Computed values

DFT (LDA) predicts that Na2LiTlI4 (space group Cmmm) (-0.5% biaxial strain in the (010) plane) has a strain energy Es of 0.244 meV atom⁻¹ and a half-trace of the in-plane stress tensor (compression negative) of -0.261 GPa. rVV10 predicts that PrHI2 (space group P63/mmc) has a calculated density of 5.726 g/cc, a mean nearest-neighbour distance of 2.818 Å, a lattice parameter along the a axis of 4.146 Å, a unit-cell parameter c of 15.42 Å and an average of the 3 shortest interatomic distances from the Pr site of 2.394 Å. Measurements on CuBr (zinc blende, F-43m) at ambient pressure find a band gap of 3.05 eV (298 K). DFT (r2SCAN) predicts that γ-CuBr (space group F-43m) (at 0.5 GPa) has a calculated min. direct gap of 0.915 eV. PET-OMAD-S (machine-learned potential) predicts that Cd4SnS3Se2 (space group Imm2) has a frequency of the lowest Γ-point optical mode (negative values denote imaginary frequencies) of 43.82 cm⁻¹. HISS+SOC predicts that Au2SiS3 (space group Cc) (cell parameters taken from Au2GeS3) has a calculated VBM–CBM gap of 2.7 eV. DFT (LDA) predicts that Rb2Zn2H4ClF (space group I4/mmm) has a formation energy from the elements of -0.8 eV/atom. hybrid DFT (HSE06) predicts that La3P2Te (space group Immm) has a frequency of the lowest Γ-point optical mode (negative values denote imaginary frequencies) of 71.79 cm⁻¹. MACE-MPA-0 (machine-learned potential) gives Au3In (space group Pmmn) ((001) plane strained biaxially by +1.5%, remaining dimensions unchanged) (remark: without LO-TO splitting) a maximum zone-center phonon frequency (no LO-TO splitting) of 111 cm⁻¹. PET-OMat-S+D3(BJ) (machine-learned potential) gives KNaS (space group P4/nmm) a frequency of the lowest Γ-point optical mode (negative values denote imaginary frequencies) of 91.45 cm⁻¹. r2SCAN+SOC predicts that YLu3Sb2Te2 (space group Cm) has a mean atomic volume of 28 Å³ per atom. mBEEF gives Lu2Ge2O7 (lutetium pyrogermanate) (space group C2/m) a calculated VBM–CBM gap of 4.6 eV. DFT (r2SCAN) predicts that GaSb2O4Br (space group P4/mmm) has a calculated min. direct gap of 2.105 eV. r2SCAN+D4 predicts that In2Al3As2Sb3 (space group R3m) has a reciprocal of the direction-averaged inverse hole effective mass of 0.152 mₑ. DFT (r2SCAN) gives LaZrCo2Si2 (space group P-3m1) (-1% equibiaxial strain in (0001)) a strain along the (0001) plane normal of 0.901 %. PET-OMAD-S (machine-learned potential) predicts that SrRu2Si2 (space group I4/mmm) has a single-crystal elastic constant C44 of 64.58 GPa, a Hill-averaged Poisson ratio of 0.220, an isotropic aggregate VP of 5.260 km s⁻¹, a transverse acoustic velocity vT in polycrystalline form of 3.152 km s⁻¹ and a Debye characteristic temperature from elastic data of 398.9 K. DFT-PBEsol predicts that Cu2HgZrSe2Te2 (space group Fmm2) (+1% equibiaxial strain in (100)) (remark: without LO-TO splitting) has a maximum zone-center phonon frequency (no LO-TO splitting) of 253 cm⁻¹.